DFT results

diffusion of subsurface N toward the Al(111) surface, θ_N = 2.0 nm⁻², IS: lowest subsurface minimum at depth ≤ 2.15 Å, FS: lowest on-surface minimum / rev-vdW-DF2 (remark: a lower route may have been missed) / overall activation energy (no ZPE) 1.00 eV / zero-point energy correction to the barrier -0.04 eV / ν_0(300 °C) 1.1e+13 s⁻¹
diffusion of subsurface N toward the Mo(110) surface, 10.7 N/nm² adlayer (6/cell), weakest-bound atom, 2.15–4.3 Å deep → subsurface ≤ 2.15 Å deep, most stable site of each range, rest on the surface / rev-vdW-DF2 (remark: not checked against measurements; a whole plane shifted sideways, so it may depend on the slab's size) / overall activation energy (no ZPE) 1.11 eV / zero-point energy correction to the barrier -0.02 eV / ν_0(300 °C) 7.1e+12 s⁻¹
fluorinated monoclinic HfO2(-111), with 18.3 F per nm², ligand transfer F* + SiCl4 → Cl* + SiFCl3, which hands Cl to a top Hf atom (originally bonded to 5 F and 3 O), 1.31 nm² cell / r²SCAN+rVV10 (remark: this method missed its lab check on barriers; other bonds change too; the product has a lower form; the starting site has a lower form; the surface is metastable, as it has a lower form) / max_(i<j) (E_j − E_i) along the reaction path, including desorption 1.20 eV
diffusion of subsurface B toward the Ta(110) surface, θ_B = 1.6 nm⁻², IS: lowest subsurface minimum at depth ≤ 2.15 Å, FS: lowest on-surface minimum / BEEF-vdW on rescaled rev-vdW-DF2 geometries (remark: not checked against measurements) / overall activation energy (no ZPE) 1.07 eV
penetration of atomic oxygen into the silicon-terminated (112) surface of tetragonal-phase MoSi₂, weakest-bound atom of a 4.8 atoms/nm² O adlayer (4 per supercell), from its preferred adsorption site to its preferred subsurface site in the top 2.15 Å, others still adsorbed / r²SCAN+rVV10 on rescaled rev-vdW-DF2 geometries (remark: not checked against measurements; a lower route may have been missed) / overall activation energy (no ZPE) 2.84 eV
Ru(0001) whose terrace holds 1.0 F atoms per nm², etch step *RuF + *F → RuF2(g) (the Ru is an adatom, and takes F from the terrace), cell area 1.01 nm² / RPBE//r²SCAN+rVV10 (remark: not checked against measurements; a higher saddle may lie on the way; the open-shell product is less sure) / max_(i<j) (E_j − E_i) along the reaction path, including desorption 3.31 eV
O penetration into NiSi(111) (Ni/Si termination), axes b < a < c, the most weakly bound atom of an adsorbed layer of 5.2 O atoms/nm² (4 per cell), with the others left on the surface, from its most stable site up to 2.15 Å deep to that 2.15 to 4.3 Å deep / BEEF-vdW on rescaled rev-vdW-DF2 geometries (remark: not checked against measurements; the layer reconstructs the surface, and other reconstructions may be lower; a lower route may have been missed) / overall activation energy (no ZPE) 1.83 eV
hydrogen-passivated Si₀.₅Ge₀.₅(100)-2×1 surface with a single H bonded to every dimer atom, etch step (*Ge)2(*SiH)GeH + F(g) → (*Ge)2(*SiH)Ge• + HF(g) (F• taking H), in-plane cell area of 1.22 nm² / HSE06-D3(BJ)//r²SCAN+rVV10 with a CCSD(T) cluster correction (remark: this method missed its lab check on barriers; no saddle was found; one random arrangement of the alloy; semilocal DFT tends to lower or remove radicals' barriers) / ΔE_overall (maximum of later-state minus earlier-state energy, incl. desorption) 0.15 eV
α-cristobalite SiO₂(101) with 4.9 single Si-OH groups per nm², reaction O-Zr(NMe2)3* + H → O-Zr(NMe2)2(NMeCH2)* + H2 (hydrogen abstraction by a radical; following O-H* + Zr(NMe2)4 → O-Zr(NMe2)3* + HNMe2; the grafted Zr is bonded to one O and one OH of the surface), surface supercell of 1.63 nm² / ωB97M-V//r²SCAN+rVV10 (remark: not checked against measurements; no saddle was found) / ΔE‡_overall, largest rise from any state to a subsequent one, desorption step included 0.19 eV
H migration at Rh(110) (toward the bulk), 1.6 hydrogen atoms nm⁻², surface to subsurface (depth ≤ 2.15 Å), most stable site in each region / BEEF-vdW on rescaled rev-vdW-DF2 geometries / overall activation energy (no ZPE) 0.67 eV
Nb(110) whose terrace holds 0.8 Cl atoms per nm², etch step *NbCl + *Cl → NbCl2(g) (the Nb is an adatom, and takes Cl from the terrace), cell area 1.23 nm² / r²SCAN+rVV10 (remark: not checked against measurements; the open-shell product is less sure) / max_(i<j) (E_j − E_i) along the reaction path, including desorption 5.56 eV
hydroxylated m-ZrO₂(1̄11) (4.5 bridging OH nm⁻²), reaction OH* + EtSH → SEt* + H2O (surface group's replacement), surface supercell of 1.33 nm² / RPBE//r²SCAN+rVV10 (remark: not checked against measurements; no saddle was found; the barrier from the intact adsorbed state is unknown; the product isn't quite the equation's) / ΔE‡_overall, largest rise from any state to a subsequent one, desorption step included 0.58 eV
Cl-covered Si(001)-2×1 with rebonded SB steps, reaction H2(g) + Cl* → H* + HCl(g) (exchange with a surface group; the two bonds swap partners) at a surface Si atom that is rebonded to a step, 4.73 nm² cell / rev-vdW-DF2//r²SCAN+rVV10 (remark: not checked against measurements; includes a rearrangement after desorption) / ΔE‡_overall, largest rise from any state to a subsequent one, desorption step included 1.92 eV
LaF3(0001), ligand transfer F* + SiHCl(CH3)2 → Cl* + SiHF(CH3)2, which hands Cl to a top La atom (originally bonded to 9 F), 1.33 nm² cell / rev-vdW-DF2//r²SCAN+rVV10 (remark: r2SCAN+rVV10 missed its lab check on barriers; includes a rearrangement after desorption) / max_(i<j) (E_j − E_i) along the reaction path, including desorption 0.61 eV
migration of the B atom deeper into CoSi₂ at its Si-terminated (111) surface, 2.0 × 10¹⁴ B atoms/cm², migration from the most favorable site no deeper than 2.58 Å to the most favorable one 2.58–5.16 Å deep / RPBE on rescaled rev-vdW-DF2 geometries (remark: not checked against measurements; the thin clean slab is slightly more stable with its upper planes slid; metastable, as a structure with a displaced host atom lies over 1 eV lower) / overall activation energy (no ZPE) 0.52 eV
Pt(111) with 0.9 O per nm² on its terrace, etch step *Pt + *O → PtO(g) (the Pt is an adatom, and takes O from the terrace), 1.07 nm² cell / rev-vdW-DF2//r²SCAN+rVV10 (remark: not checked against measurements; its electronic state is in doubt; the open-shell product is less sure) / max_(i<j) (E_j − E_i) along the reaction path, including desorption 3.55 eV
outward diffusion of O at the Al-terminated Al3Ti(110) surface, 1.4 O atoms/nm², from its most stable site up to 2.15 Å deep to that on the surface / RPBE on rescaled rev-vdW-DF2 geometries (remark: not checked against measurements) / overall activation energy (no ZPE) 0.33 eV
OH-terminated α-Al₂O₃(0001) with a bridging-OH coverage of 15.3 per nm², reaction O-H* + Mo(NtBu)2(NMe2)2 → O-Mo(NtBu)2(NMe2)* + HNMe2 (first ligand exchange), surface supercell of 1.37 nm² / HSE06-D3(BJ)//r²SCAN+rVV10 (remark: r2SCAN+rVV10 missed its lab check on barriers; includes a rearrangement after desorption) / ΔE‡_overall, largest rise from any state to a subsequent one, desorption step included 0.82 eV
W(110) whose terrace holds 0.9 Cl atoms per nm², etch step *WO2 + *Cl → WO2Cl(g) (the W is an adatom, and takes Cl from the terrace), cell area 1.13 nm² / rev-vdW-DF2//r²SCAN+rVV10 (remark: not checked against measurements; a higher saddle may lie on the way; the open-shell product is less sure) / max_(i<j) (E_j − E_i) along the reaction path, including desorption 5.83 eV
inward diffusion of O at the ferromagnetic Ni(111) surface, 2.1 × 10¹⁴ O atoms/cm², migration from the most favorable site no deeper than 2.15 Å to the most favorable one 2.15–4.3 Å deep / RPBE on rescaled rev-vdW-DF2 geometries / overall activation energy (no ZPE) 1.56 eV
4H-SiC(0001̄), otherwise H-terminated, reaction Cl* + H* → HCl(g) (recombinative desorption) at two neighbouring top atoms (C-Cl and C-H), surface supercell of 0.98 nm² / RPBE//r²SCAN+rVV10 (remark: r2SCAN+rVV10 missed its lab check on barriers; the saddle may be that of another motion) / ΔE‡_overall, largest rise from any state to a subsequent one, desorption step included 3.09 eV
dimer-reconstructed Ge(100)-(2×1) surface with each dimer atom capped by one Cl, etch step (*Ge)GeCl3 + *Ge-Cl → *Ge-*Ge + GeCl4(g), where the two that stay were already bonded before the step (GeCl4 leaving, with a neighbour's Cl; once the site has reacted with 2 Cl2), cell area 1.28 nm² / rev-vdW-DF2//r²SCAN+rVV10 (remark: r2SCAN+rVV10 missed its lab check on barriers; includes a rearrangement after desorption; includes the strain of a crowded layer) / max_(i<j) (E_j − E_i) along the reaction path, including desorption 0.21 eV
outward transport of hydrogen atoms at the ScSi (010) facet terminated by scandium, axes c < a < b, 1.7 H atoms/nm², from its most stable site up to 2.15 Å deep to that on the surface / rev-vdW-DF2 (remark: not checked against measurements) / overall activation energy (no ZPE) 0.61 eV / zero-point energy correction to the barrier -0.02 eV / ν_0(300 °C) 9.2e+12 s⁻¹
outward diffusive transport of O at the mixed Al–Rh termination of RhAl(110), 5.3 O/nm² adlayer (4/cell), weakest-bound atom, 2.15–4.3 Å deep → subsurface ≤ 2.15 Å deep, most stable site of each range, rest on the surface / rev-vdW-DF2 (remark: not checked against measurements) / overall activation energy (no ZPE) 0.31 eV / zero-point energy correction to the barrier -0.02 eV / ν_0(300 °C) 7.7e+12 s⁻¹
outward diffusion of C at the Pd(111) surface, 1.7 C atoms/nm², from its most stable site up to 2.15 Å deep to that on the surface / RPBE on rescaled rev-vdW-DF2 geometries / overall activation energy (no ZPE) 0.79 eV
Ir(111) whose terrace holds 1.0 O atoms per nm², etch step *IrO + *O → IrO2(g) (the Ir is an adatom, and takes O from the terrace), cell area 1.02 nm² / r²SCAN+rVV10 (remark: not checked against measurements; a higher saddle may lie on the way; the open-shell product is less sure) / max_(i<j) (E_j − E_i) along the reaction path, including desorption 4.66 eV
defective α-AlF₃(011̄2) surface with one AlF₃ added as an ad-unit, ligand transfer F* + Si(CH3)4 → CH3* + SiF(CH3)3, which hands CH3 to the added Al atom (originally bonded to 5 F), cell area 1.92 nm² / HSE06-D3(BJ)//r²SCAN+rVV10 (remark: r2SCAN+rVV10 missed its lab check on barriers; a higher saddle may lie on the way; the barrier may be largely the molecule's release from another site; the product has a lower form) / max_(i<j) (E_j − E_i) along the reaction path, including desorption 1.55 eV
diffusion of subsurface O toward the Al-terminated θ-CuAl₂(001) surface, O areal density 1.4 nm⁻², from the energetically preferred site 2.15–5 Å below the surface to that in the top 2.15 Å / BEEF-vdW on rescaled rev-vdW-DF2 geometries (remark: not checked against measurements) / overall activation energy (no ZPE) 1.14 eV
(001)-oriented tetragonal SrTiO₃ with a clean TiO₂-terminated surface, etch step *OH + *OH → *O + H2O(g) (H2O forming from OH and a neighbouring OH; once the site has reacted with 2 HBr), cell area 1.21 nm² / rev-vdW-DF2//r²SCAN+rVV10 (remark: not checked against measurements; a better way to the gas may need less; the initial surface may have a lower form) / max_(i<j) (E_j − E_i) along the reaction path, including desorption 1.76 eV
(100) surface of β-ZrF₄, ligand transfer F* + BCl3 → Cl* + BFCl2, which hands Cl to a top Zr atom (originally bonded to 6 F; already with 2 Cl in place of as many F), cell area 1.54 nm² / RPBE//r²SCAN+rVV10 (remark: r2SCAN+rVV10 missed its lab check on barriers; includes a rearrangement after desorption) / max_(i<j) (E_j − E_i) along the reaction path, including desorption 1.41 eV
hydrogen-passivated silicon (001) 2×1 surface with one buried P atom just under the reaction site, reaction H(g) + H* → H2(g) (abstraction by a radical) at a surface Si atom, surface supercell of 2.36 nm² / rev-vdW-DF2//r²SCAN+rVV10 (remark: r2SCAN+rVV10 missed its lab check on barriers; no saddle was found) / ΔE‡_overall, largest rise from any state to a subsequent one, desorption step included 0.05 eV
amorphous InGaZnO₄ with a surface OH concentration of 6.9 × 10¹⁴ cm⁻², etch step *In + *OH + HBr(g) → *In-Br + H2O(g) (HBr turning OH into H2O, with its Br going to In), cell area 1.16 nm² / rev-vdW-DF2//r²SCAN+rVV10 (remark: not checked against measurements; no saddle was found; one patch of a glass that a learned potential made; the barrier from the intact adsorbed state is unknown; the surface is metastable, as it has a lower form) / max_(i<j) (E_j − E_i) along the reaction path, including desorption 0.36 eV